## decomposition of surface-bound Ni(CO)4 to surface-bound Ni(CO)3 and CO on aluminum-terminated Ni2Al3(10-11)
r2SCAN+rVV10//rev-vdW-DF2 results
remark: this method puts whole depositions too far uphill; a bond is so stretched that an adsorbate may be little more than its pieces
surface reaction energy ΔE, each adsorbate in its own cell: -0.89 eV

## otherwise clean GaN(10-10), strained by +1.5% in its plane, reaction NH3(g) + CH3* → NH2* + CH4(g) (exchange with a surface group; the molecule's H atom bonds to the surface group's C atom, and the rest of the molecule stays on the surface) at a surface Ga atom, a neighbouring N bears H, 1.35 nm² cell
r2SCAN+rVV10 results
transition-state interatomic distance of the H–C bond made in the reaction: 1.28 angstrom
d(N–H) at the TS (bond cleaved): 1.56 angstrom
d(Ga–C) at the TS (bond cleaved): 2.22 angstrom
lower bound on the imaginary frequency of the transition state: 856 1/cm

## diamond-cubic germanium [Fd-3m], C–vacancy defect pair (C_Ge–Va_Ge), ground-state structure at each charge state q
DD-r2SCAN results
remark: the spin is unsure
trap level Et − Ev (0/−): 0.12 eV
pressure coefficient of the energy separation from the VBM up to the (0/-1) level: 0 meV/GPa
pressure derivative of the (0/-1) level depth below the conduction-band minimum: 48 meV/GPa

## a-InGaZnO4 with 6.9 surface OH sites per nm², band of the bend of OH bonded to Ga (the lower in wavenumber of 2 such; one mode per cell) at the reacting site before the step O-GaMe2* + H2O → O-GaMe(OH)* + CH4 (earlier: GaMe3 binds at O-H and loses Me as CH4), supercell cross-section 1.2 nm²
r2SCAN+rVV10 results
remark: such values missed their lab check in r2SCAN+rVV10; one small patch, and a learned potential made the glass
ν̃_harm: 818 1/cm
harmonic frequency with H replaced by D: 590 1/cm

## fluorinated α-Al2O3(0001), with 10.2 F per nm², ligand transfer F* + Sn(acac)2 → acac* + SnF(acac), which hands acac to a top Al atom (originally bonded to 2 O and 2 F), 1.37 nm² cell
r2SCAN+rVV10 results
remark: the starting site has a lower form
bond distance of the new O–Al bond in the final state: 1.81 angstrom

## amorphous In-Ga oxide (In:Ga = 1:5), Ga atom (bonded to 5 O; 2.81 Å from the defect) at an O vacancy (charge +2; the missing O was bonded to 1 In and 2 Ga; nearest metals Ga at 2.2 Å, Ga at 2.4 Å, Ga at 2.8 Å, Ga at 2.8 Å and In at 2.9 Å)
r2SCAN meta-GGA results
remark: such values missed their lab check; a learned potential made the glass
quadrupole interaction constant C_Q of the ⁷¹Ga nucleus: 9.5 MHz
asymmetry parameter η of the electric field gradient tensor: 0.77

## reaction Cu(P(CH3)3)(Cp)* → Cu(Cp)* + P(CH3)3* on Al-terminated θ-CuAl2(001) precovered with 6.6 CH3 per nm², cell cross-section 1.83 nm^2
harmonic transition-state theory on r2SCAN+rVV10//rev-vdW-DF2 results
remark: the same calculation in rev-vdW-DF2 missed its lab check on clean surfaces' barriers; the surface itself rearranges; the layer rearranges into a higher form than its reference, and a lower one may exist; may be too fast, as any rise to the separated fragments isn't counted
lg(k_fwd/s⁻¹) at 200 °C: 3.4
lg(k_fwd/s⁻¹) at 300 °C: 4.9
lg(k_fwd/s⁻¹) at 400 °C: 5.9
log10(sr) at 300 °C, with sr the reactive sticking coefficient without blocking by the layer: -8.9

## amorphous phase of WO3, reaction W-O + H2O → W-OH + H-O of one molecule with one W-O bond, scission of one 1.84 Å bond chosen for its low-energy product, with 4 O around the attacked tungsten and 2 W subtending 122° at the leaving oxygen
r2SCAN+rVV10 results
remark: this method missed its lab check on reaction energies; a learned potential made the glass; its cells are open ones, with large voids; the search is unsure in glasses with a metal
Gibbs free energy of reaction at 25 °C with each gas at 1 bar: -0.86 eV
Gibbs free energy of reaction at 400 °C with each gas at 1 bar: -0.25 eV
Gibbs free energy of reaction at 900 °C with each gas at 1 bar: 0.52 eV

## amorphous In-Ga oxide (In:Ga = 1:2), O atom (bonded to 1 In and 2 Ga; 3.31 Å from the defect) at an O vacancy holding two H (charge +2; as one H on metal and a hydroxyl; the missing O was bonded to 3 Ga; nearest metals Ga at 1.8 Å, Ga at 2.3 Å, Ga at 2.7 Å, Ga at 3.0 Å and Ga at 3.0 Å)
r2SCAN meta-GGA results
remark: not checked against measurements; a learned potential made the glass; without the cell's charged background, about 0.2 eV higher per unit of positive charge; with the core hole its sign may differ
initial-state O 1s binding energy relative to the average for oxygen in the defect-free film: -0.05 eV
initial-state chemical shift of the O 1s XPS binding energy from the same atom's defect-free value: -0.09 eV

## In-Ga-Zn oxide (amorphous, 1:4:1 metal atomic ratio), O atom (bonded to 3 Ga at 1.87 to 1.98 Å), quenched structure 4, no defects
r2SCAN meta-GGA results
remark: such values missed their lab check; a learned potential made the glass
¹⁷O quadrupole coupling C_Q (eQV_zz/h): 5.87 MHz
asymmetry parameter η of the electric field gradient tensor: 0.42

## Si vacancy defect near the (111) Si/SiO2 interface, site bonded to 1 O + 3 Si, 0.7 Å into Si from interface 2
HSE06 hybrid DFT results
remark: one site in one model; not converged with the cell's size; this method missed its lab check
U_eff (q = 0): 0.95 eV
U_eff (q = -1): 0.46 eV

## interstitial H near the interface of Al2O3 on Si(001), 1.0 Å into the amorphous Al2O3 from interface 2, the lower (001) face of Si against Al2O3, bonded to 1 O at charge +1, bonded to 1 Si at charge -1, Fermi level at the VBM of Si, against H2 molecules
r2SCAN meta-GGA results
remark: one site in one model; its depth differs with its charge; not checked against measurements
E^f (q = -1): 0.99 eV

## zinc-blende SiGe [F-43m], Mn on Si's site, an ordered alloy, charge -1, spin 2, about Cs symmetry, nucleus: Ge with 3 Si at 2.36 to 2.40 Å and 1 Mn at 2.47 Å, 2.47 Å from the atom with the most spin, mean of 2 alike
PBEsol on HSE06 geometries results
remark: may be spin-contaminated; the isotropic part lacks core polarization
a_iso(⁷³Ge): 6.67 MHz
uniaxial part (A∥ − A_iso)/2 of the Ge-73 hyperfine tensor: 0.34 MHz

## amorphous ternary oxide containing gallium and zinc in a mole ratio of 1 to 2, Ga atom (bonded to 4 O at 1.81 to 1.90 Å), quenched structure 7, no defects
r2SCAN meta-GGA results
remark: such values missed their lab check; a learned potential made the glass
quadrupole interaction constant C_Q of the ⁷¹Ga nucleus: -17.5 MHz
asymmetry parameter η of the electric field gradient tensor: 0.73

## the gas-phase reaction MoCl5(PH3) → MoCl5 + PH3
a collision-limit estimate on ωB97M(2)//PBE0-D3(BJ) results
remark: not checked against measurements
log10 of the upper-bound first-order rate constant (s⁻¹) in the high-pressure limit at 200 °C: 10.3
log10 of the upper-bound first-order rate constant (s⁻¹) in the high-pressure limit at 300 °C: 11.6
log10 of the upper-bound first-order rate constant (s⁻¹) in the high-pressure limit at 400 °C: 12.5

## NiSi [Pnma], I migration by the interstitial mechanism, at rest I takes a site of Si and pushes that atom out, in the slowest direction, along [001]
RPBE + harmonic transition-state theory on rescaled r2SCAN geometries and vibrations results
remark: not checked against measurements; the lowest interstitial has a host atom off its site, which may take a high barrier to reach; the small cell strains the interstitial, raising its energy; the small cell strains the saddle, raising its energy; one saddle of the network is mostly a move of host atoms, with an assumed prefactor; most of the impurity would be trapped at vacancies, so a measured diffusivity would be lower
log10 diffusivity (m²/s, T = 100 °C): -34.3
log10 diffusivity (m²/s, T = 400 °C): -22.0
log10 diffusivity (m²/s, T = 800 °C): -16.4
Arrhenius activation energy Ea of diffusion at 400 °C: 2.03 eV
log₁₀ of the diffusivity prefactor in m²/s at 400 °C: -6.8

## carbon diffusion in bulk face-centered cubic iridium
GGA-PBEsol results
remark: the same calculation in r2SCAN missed its lab check
migration energy of the C interstitial: 1.73 eV

## iridium dioxide [P4_2/mnm], vacancy-assisted Rh migration, on the Ir sublattice, in a pair with one Ir vacancy
optB86b-vdW on r2SCAN geometries results
remark: not checked against measurements
solute–vacancy binding energy (positive = attractive): 0.01 eV

## amorphous ternary oxide containing indium and gallium in a mole ratio of 2 to 1, O atom (bonded to 2 In and 2 Ga; 3.07 Å from the defect) at an O vacancy (charge 0; the missing O was bonded to 4 In; nearest metals In at 1.8 Å, In at 2.1 Å, In at 2.3 Å, In at 2.7 Å and Ga at 3.7 Å)
r2SCAN meta-GGA results
remark: such values missed their lab check; a learned potential made the glass
¹⁷O quadrupole coupling C_Q (eQV_zz/h): 3.19 MHz
asymmetry parameter η of the electric field gradient tensor: 0.84

## cyclo[CH2CH2CHCHCH]* → CpH* + H* on Si-terminated Mo5Si3(110)
harmonic transition-state theory on optB88-vdW//rev-vdW-DF2 results
remark: the same calculation in rev-vdW-DF2 missed its lab check on barriers
lg(k_fwd/s⁻¹) at 200 °C: 7.3
lg(k_fwd/s⁻¹) at 300 °C: 8.2
lg(k_fwd/s⁻¹) at 400 °C: 8.9
300 °C reverse rate constant per site at unit coverages, log10(k/s⁻¹): 4.8

## zinc-blende GaAs [F-43m], Al on Ga's site, neutral
r2SCAN + T-matrix results
remark: not checked against measurements
frequency of the lowest phonon-scattering resonance, sharp or broad, determined from scattering phase shifts: 3.5 THz

## H_i in the interfacial region of HfO2 on Ge(001), 1.2 Å into the Ge from interface 2, the lower (001) face of Ge against HfO2, bonded to 1 O at charge +1, bonded to 1 O at charge -1
HSE06 hybrid DFT results
remark: one site in one model; one charge is only metastable; includes a wider rearrangement of the stack; its depth differs with its charge; this method missed its lab check
defect level (+1/0) above EV of germanium: 0.94 eV
distance of the (+1/0) trap level below EC of Ge: -0.28 eV
defect level (+1/0) above EV of a-HfO2: 2.74 eV
trap depth below the conduction band of amorphous HfO2, +1/0 transition: 2.81 eV

## β-trisilicon tetranitride, Ir in an interstitial position (Ir_i), charge 0, spin 1/2, about C1 symmetry, nucleus: Ir with 3 N at 2.23 to 2.43 Å and 1 Si at 2.34 Å, part of the defect and with the most spin
HSE06 hybrid DFT results
remark: transition-metal guests' couplings missed their lab check; the orbital term is left out, and may be large; the isotropic part lacks core polarization; in a test radical the isotropic part was over 25% off the all-electron value
anisotropic ¹⁹³Ir hyperfine constant b (A∥ = a + 2b): -14.4 MHz

## bare InP(110) surface, etch step *InBr + Br2(g) → *InBr-Br + Br (on 1 P), where Br is shared with In (Br2 splitting its Br-Br bond; once the site has reacted with 1 Br2), 1.47 nm^2 surface supercell
r2SCAN+rVV10 results
remark: the saddle covers only a later part of the step
r(In-Br) at the TS, bond formed: 2.99 angstrom
Br-Br distance at the transition state, a bond that the reaction breaks: 3.44 angstrom
lower bound on the imaginary frequency of the transition state: 43 1/cm

## 4H-carborundum, Ru in an interstitial position (Ru_i), total magnetic moment 1 μB for q = +1 and 0 μB for q = 0, metastable configuration at q = 0
r2SCAN meta-GGA results
remark: one charge is never the lowest (negative U)
configuration-coordinate difference ΔQ between the q = +1 and q = 0 equilibrium geometries: 3.79 amu^½ Å
peak atomic displacement for the +1/0 charge-state pair: 0.33 angstrom

## V_Si near the Al2O3/4H-SiC(0001) interface, 4H-SiC(000-1)/Al2O3, C face, interface 2, 4.0 Å inside the SiC, site coordination 4 C
r2SCAN meta-GGA results
remark: one site in one model; a metastable level in HSE06; the defect moves or rebonds away from this site; includes a wider rearrangement of the stack; involves a charge that breaks a bond of the interface's own; the same calculation in HSE06 missed its lab check
(+1/0) charge transition level above the VBM of 4H-SiC: 1.05 eV

## ruthenium monoaluminide [Pm-3m], vacancy-assisted Hf migration, on the Al sublattice, in a pair with one Al vacancy
r2SCAN meta-GGA results
remark: not checked against measurements; a structure wasn't relaxed in its final electronic state; activation energies built on it missed their lab check
Em (3D): 3.59 eV
maximum saddle-point energy of the dopant-moving jumps, with the lowest dopant–vacancy pair as zero: 3.59 eV

## step HCOOH* → HCO* + OH* on the (211) surface of rhodium precovered with 1.7 (Cp) per nm², cell cross-section 1.78 nm^2
harmonic transition-state theory on RPBE//rev-vdW-DF2 results
remark: the search may have missed a lower arrangement of the layer
lg(k_fwd/s⁻¹) at 200 °C: 4.7
lg(k_fwd/s⁻¹) at 300 °C: 6.0
lg(k_fwd/s⁻¹) at 400 °C: 6.9
300 °C reverse rate constant per site at unit coverages, log10(k/s⁻¹): 0.6

## α-cristobalite SiO2(101) surface with 4.9 single silanol groups/nm², reaction O-Y(C5H5)2* + H2O → O-Y(C5H5)(OH)* + CpH (co-reactant's ligand exchange; following O-H* + YCp3 → O-Y(C5H5)2* + CpH; the grafted Y is bonded to one O and one OH of the surface), slab area 1.63 nm² per cell
r2SCAN+rVV10 results
remark: not checked against measurements
overall reaction energy ΔE (isolated reactants → isolated products): 0.83 eV
energy of the separated products relative to the separated reactants for the best site identified: 0.00 eV
ΔE_rxn from separated reactants to products still adsorbed on the surface: -0.34 eV
desorption energy E_des of the gaseous product: 1.17 eV

## NbAl3 [I4/mmm], Mo on Nb's site, rich limits set by the pure elements or spontaneous vacancies, ignoring other compounds
r2SCAN meta-GGA results
remark: not checked against measurements
dissolution energy of Mo from bulk Mo (Nb-rich): 0.43 eV
dissolution energy of Mo from bulk Mo (Al-rich): -1.49 eV

## anatase (titania), Ni on the Ti site (Ni_Ti), charge -2, spin 1, about D2d symmetry, nucleus: Ti with 6 O at 1.83 to 2.00 Å, 3.74 Å from the atom with the most spin, mean of 4 alike
HSE06 hybrid DFT results
remark: hardly checked against measurements for such a metal
smallest-magnitude principal value of the ⁴⁷Ti hyperfine tensor: 0.05 MHz
principal titanium-47 hyperfine parameter of intermediate magnitude: -0.28 MHz
principal titanium-47 hyperfine parameter of greatest magnitude: -0.66 MHz
core-polarization contribution to the ⁴⁷Ti isotropic hyperfine coupling: 0.43 MHz

## amorphous In-Ga oxide (In:Ga = 1:1), O atom (bonded to 1 In and 2 Ga; 3.01 Å from the defect) at an O vacancy (charge 0; the missing O was bonded to 1 In and 2 Ga; nearest metals Ga at 1.5 Å, Ga at 1.7 Å, In at 2.3 Å, In at 3.5 Å and In at 3.6 Å)
r2SCAN meta-GGA results
remark: such values missed their lab check; a learned potential made the glass
¹⁷O quadrupole coupling C_Q (eQV_zz/h): 5.87 MHz
asymmetry parameter η of the electric field gradient tensor: 0.23